Computed values

* Sn2Mg2Ba (I4/mmm): r2SCAN meta-GGA permittivity at 633 nm (ε1) 11, permittivity at 633 nm (ε2) 22
* BiAgCaTe3 (P21/m): r2SCAN+rVV10 electrons per atom (filled shells, Ag 4d) 9.9, band centre from the valence band top (filled shells, Ag 4d) -4.22 eV, electrons per atom (filled shells, Bi 6s) 2.0, band centre from the valence band top (filled shells, Bi 6s) -10.90 eV, electrons per atom (filled shells, Bi 6p) 2.5, electrons per atom (filled shells, Te 5s) 1.9
* Al5Fe3 (P4/mmm): r2SCAN meta-GGA theoretical band gap 0.0 eV
* PdBr4Cl (P-1): r2SCAN+rVV10 mean electron effective mass 7.40 electron masses
* SnPdMg4 (C2/c): r2SCAN meta-GGA states at Fermi level with spin-orbit coupling 0.33 per eV per atom
* MnTa8 (I4/mmm): r2SCAN meta-GGA log moment slope with log volume 3.34, hydrostatic bulk modulus 165 GPa
* Zn2Rh3Zr2 (C2/m): r2SCAN meta-GGA field gradient Vzz (Zr) 7.00 ×10²¹ V/m², field gradient's asymmetry (Zr) 0.20, quadrupole coupling size (Zr) 29.8 MHz, highest NQR line (Zr) 8.87 MHz, field gradient Vzz (Zn) -5.70 ×10²¹ V/m², field gradient's asymmetry (Zn) 0.49
* AlGa4Mg2Ba (R-3m): r2SCAN meta-GGA reflectance (450 nm) 73 %, reflectance (550 nm) 74 %, reflectance (633 nm) 72 %, reflectance (650 nm) 72 %
* YPdAsO (P4/nmm): r2SCAN meta-GGA wavelength (dip in reflectance) 660 nm, reflectance (dip in reflectance) 12 %
* Pd2BaSi (Cmcm): r2SCAN meta-GGA absorption of a small sphere in water (400 to 700 nm) 21 μm²/μm³, absorption of a small sphere in water (700 to 1350 nm) 6.1 μm²/μm³
* UBeRbS4 (P21/m): r2SCAN meta-GGA mean Bader basin volume (Rb) 28.2 Å³, mean Bader basin volume (Be) 1.9 Å³, mean Bader basin volume (U) 18.3 Å³, mean Bader basin volume (S) 29.2 Å³
* ordered BaHf0.25Ti0.75O3 (I4mm): r2SCAN meta-GGA electrons per atom (filled shells, O 2p) 5.1, band centre from the valence band top (filled shells, O 2p) -2.04 eV
* Ba3ScNp2O9 (Cm): r2SCAN meta-GGA hole mass (along a) 11 m_e, hole mass (along b) 13 m_e, hole mass (along c) 38 m_e
* PtPBr2 (Cm): r2SCAN+rVV10 volume 23 Å³ per atom
* Cu2Hf3 (I4/mmm): r2SCAN meta-GGA states at the Fermi level per eV per atom of its element (Hf 5d) 0.77, states at the Fermi level per eV per atom of its element (Cu 3d) 0.058
* ZnEuCsS3 (Cmcm): r2SCAN+rVV10 magnetisation 0.42 T, spin polarisation at Fermi level 100 %
* CaCo2GeAs (I4mm): r2SCAN meta-GGA states at the Fermi level 0.48 per eV per atom
* Al11PdLa (C2/m): r2SCAN meta-GGA absorption of a small sphere in water (400 to 700 nm) 8.1 μm²/μm³, absorption of a small sphere in water (700 to 1350 nm) 1.8 μm²/μm³
* BaRh6SiSb3 (P-6m2): r2SCAN meta-GGA plasma frequency 3.18 eV, rms Fermi velocity 4.33 ×10⁵ m/s, resistivity times mean free path 22.2 ×10⁻¹⁶ Ω m², lowest plasma frequency 3.16 eV, highest plasma frequency 3.20 eV, resistivity times mean free path along best axis 21.8 ×10⁻¹⁶ Ω m²
* RaSi2O2N2 (Pbcn): r2SCAN meta-GGA quadrupole coupling size (O) 2.06 MHz, highest NQR line (O) 0.604 MHz, field gradient Vzz (N) -3.85 ×10²¹ V/m², field gradient's asymmetry (N) 0.08, quadrupole coupling size (N) 1.90 MHz, highest NQR line (N) 1.47 MHz
* Y6Mg23Te (Fm-3m): r2SCAN meta-GGA plasma frequency 2.29 eV, rms Fermi velocity 2.76 ×10⁵ m/s, resistivity times mean free path 28.8 ×10⁻¹⁶ Ω m²
* HgPa (P-6m2): r2SCAN meta-GGA width of hyperbolic range 0.00 eV, mean interband ε2 from 800 to 2500 nm 62
* ZnPt8Mn2 (C2/m): r2SCAN meta-GGA mean Bader basin volume (Mn) 9.8 Å³, mean Bader basin volume (Pt) 16.8 Å³, mean Bader basin volume (Zn) 10.1 Å³
* SnInCsBr4 (I4mm): r2SCAN+rVV10 energy above hull 113 meV/atom, cohesive energy 2.93 eV/atom, density 4.05 g/cm³, formation energy with spin-orbit coupling -1.095 eV/atom
* RhTe2Br (C2/m): r2SCAN+rVV10 theoretical band gap 0.3 eV
* Tm3Ni6Si2 (Im-3m): r2SCAN meta-GGA permittivity at 633 nm (ε1) -13, permittivity at 633 nm (ε2) 30
* Ni3ScCa2As4 (P-4m2): r2SCAN meta-GGA electrons per atom (filled shells, Sc 3d) 2.0, band centre from the Fermi level (filled shells, Sc 3d) -2.26 eV, electrons per atom (filled shells, Ni 3d) 8.9, band centre from the Fermi level (filled shells, Ni 3d) -1.90 eV, electrons per atom (filled shells, As 4s) 1.7, band centre from the Fermi level (filled shells, As 4s) -11.50 eV
* AlPdLiF6 (P-31c): r2SCAN shifted to the HSE06 gap refractive index at long wavelengths 1.53, electronic permittivity 2.33, refractive index at 589 nm 1.54, birefringence at long wavelengths 0.009, birefringence at 589 nm 0.013, Abbe number 41
* cobaltaustinite (CaCoAsO5H): r2SCAN+U distance to the next valence band of its spin 0.14 eV
* AgTl2CsBr4 (Cmcm): r2SCAN+rVV10 hole mass (along c) 0.71 m_e, hole mass (along a) 0.88 m_e, hole mass (along b) 1.9 m_e
* C14H13N3O3 (Cc): r2SCAN+rVV10 mean electron effective mass 6.10 electron masses
* Ga4Y (P21/m): r2SCAN meta-GGA absorption of a small sphere in water (400 to 700 nm) 9.7 μm²/μm³, absorption of a small sphere in water (700 to 1350 nm) 3.4 μm²/μm³